Simulation summary

DFT-PBEsol predicts that pentlandite Co9S8 (under biaxial strain of -0.75% in the (110) plane) has a D(E) averaged from about 0.4 eV below to about 0.4 eV above EF of 0.389 states/eV per atom, a strain energy Es of 1.315 meV atom⁻¹ and a mean in-plane stress σ∥ (positive = tensile) of -2.044 GPa.
DFT-PBE predicts that Fe2MnPt (space group Pmm2) (-1.5% [010] uniaxial strain) has a maximum distance from Fe to its first-shell neighbors of 3.167 Å and an avg. transverse strain εT of 0.645 %.
PET-OMat-S+D3(BJ) (machine-learned potential) predicts that As3Ga2In (space group P6_3mc) (cell parameters taken from InGa2Sb3) has a polycrystalline shear modulus in the Voigt-Reuss-Hill approximation of 25.29 GPa, a Young's modulus (Voigt–Reuss–Hill average) of 51.47 GPa, an elastic stiffness constant C11 of 52.89 GPa, an elastic stiffness constant C12 of 3.90 GPa, an elastic stiffness constant C13 of -4.18 GPa and an elastic stiffness constant C33 of 63.17 GPa.
rev-vdW-DF2 predicts that BiCuH4 (space group Cmmm) (at 8 GPa) has a maximum distance from Cu to its first-shell neighbors of 1.768 Å and a ΔV/V of -11.02 %.
DFT (LDA) gives AlN (space group F-43m) a ΔE relative to the WZ phase of 22.18 meV atom⁻¹.
rev-vdW-DF2 gives Cr2I2OS (space group Pmm2) a largest atomic spin magnetic moment of 2.960 μB.
DFT-PBE predicts that Sc3BiO6 (space group R3) has a CBM effective mass of 1.31 m₀.
revPBE predicts that MoN2V (space group P-3m1) has a lowest Γ-point phonon frequency excluding acoustic modes (imaginary reported as negative) of 218.4 cm⁻¹.
DFT-r2SCAN gives MnNi6Pd (space group P4/mmm) a heat of formation of -0.08 eV/atom.
DFT-PBEsol gives L12 FePt3 (remark: not the ground state) a D(E) averaged from about 0.2 eV below to about 0.2 eV above EF of 1.173 states/eV per atom, an avg. Fermi velocity vF of 2.973 10⁵ m/s, a spin polarization ratio near the Fermi energy of -37.38 %, a polycrystalline shear modulus in the Voigt-Reuss-Hill approximation of 92.92 GPa, a Young's modulus (Voigt–Reuss–Hill average) of 248.7 GPa and an elastic stiffness constant C11 of 345.9 GPa.
PBE0 predicts that Pb2HfSnO6 (space group P4mm) has a calculated band gap of 4.22 eV.
HSE06@PBE predicts that Al2As2GaP (space group P3m1) (under biaxial strain of +1.5% in the (0001) plane) has a calculated lowest direct bandgap of 1.563 eV.